Calculated properties

PBEsol run on Ga3AlP3As (R3m), (11-20) surface, 7.8 Å film finished: average nearest-neighbor distance = 2.345 Å, distance between the top and bottom atomic planes of the slab = 6.604 Å, closest atom–atom distance = 2.319 Å